{"compound": "amorphous Al2O3 with 7.2×10¹⁴ F atoms/cm²", "system": "top Al atom (originally bonded to 2 O and 2 F) carrying 1 OCH3 (the surface has 1 F fewer), 1.11 nm² supercell", "method": "r2SCAN+rVV10", "remark": "one patch of a glass that a learned potential made; the surface is metastable, as it has a lower form", "Bader net atomic charge (NAC) of Al [e]": 2.60, "overall QTAIM (Bader) charge of the ligands [e]": -0.87, "outward displacement Δz of the aluminum atom [Å]": -0.34, "minimum bond length of the Al atom to the surface [Å]": 1.83, "number of surface atoms still bonded to the Al atom": 3}
{"compound": "α-AlF3(01-12) at its fivefold site", "system": "top Al atom (originally bonded to 5 F) carrying 1 Me2amd (the surface has 1 F fewer; Me2amd = N,N'-dimethylacetamidinate), 1.92 nm² cell", "method": "r2SCAN+rVV10", "Bader net atomic charge (NAC) of Al [e]": 2.64, "overall QTAIM (Bader) charge of the ligands [e]": -0.75, "outward displacement Δz of the aluminum atom [Å]": 0.26, "minimum bond length of the Al atom to the surface [Å]": 1.79, "number of surface atoms still bonded to the Al atom": 5}
{"compound": "Al on N's site in a stack of amorphous Al2O3 between TiN(001) electrodes", "system": "1.8 Å from the outermost atomic plane of the electrode at interface 1, coordinated by 1 Al and 5 Ti, 8.6×10¹³ cm⁻²", "method": "LAK", "remark": "one site in one model; the defect moves or rebonds away from this site; unstable Bader basins", "Bader effective charge of the Al atom (negative = electrons gained) [e]": 1.13}
{"compound": "glassy AlOF", "system": "top Al atom (originally bonded to 4 F and 2 O) carrying 2 NMe2 (the surface has 2 F fewer), 1.39 nm² supercell with the surface rebuilt", "method": "r2SCAN+rVV10", "remark": "one site of one small amorphous model", "Bader net atomic charge (NAC) of Al [e]": 2.58, "overall QTAIM (Bader) charge of the ligands [e]": -1.59, "outward displacement Δz of the aluminum atom [Å]": 0.10, "minimum bond length of the Al atom to the surface [Å]": 1.86, "number of surface atoms still bonded to the Al atom": 4}
{"compound": "substitutional Al_N in the a-HfO2-based stack between TiN(111) electrodes, O excess 5.2 nm⁻²", "system": "outermost electrode layer at interface 1, site coordinated by 6 Ti, 8.6×10¹³ cm⁻²", "method": "DFT-PBEsol", "remark": "one site in one model; the defect moves or rebonds away from this site", "Bader effective charge of the Al atom (negative = electrons gained) [e]": 0.91}
{"compound": "Al on Ta's site in a stack of amorphous HfO2 between TaN(001) electrodes", "system": "in the electrode's outer plane at interface 1, at a site bonded to 5 N + 1 O, 8.0×10¹³ per cm²", "method": "DFT-PBEsol", "remark": "one site in one model", "Bader effective charge of the Al atom (negative = electrons gained) [e]": 2.43}
{"compound": "ordered GeSe0.75S0.25", "space_group": "P-1", "system": "aluminum interstitial, ordered phase of the alloy", "method": "r2SCAN+rVV10", "QTAIM charge of the Al atom with the defect in the +3 charge state [e]": 2.27, "QTAIM charge of the Al atom with the defect in the +1 charge state [e]": 2.19}
{"compound": "4H-carborundum", "space_group": "P63mc", "system": "aluminum at the carbon position, 2b site, CN = 4 (Si), d_avg = 1.88 Å", "method": "DFT-r2SCAN", "remark": "this charge state isn't settled", "QTAIM charge of the Al atom with the defect in the +5 charge state [e]": 2.04, "QTAIM charge of the Al atom with the defect in the +4 charge state [e]": 2.18, "QTAIM charge of the Al atom with the defect in the +3 charge state [e]": 2.26, "QTAIM charge of the Al atom with the defect in the +2 charge state [e]": 1.85, "QTAIM charge of the Al atom with the defect in the +1 charge state [e]": 1.92, "QTAIM charge of the Al atom with the defect in the -1 charge state [e]": 2.05}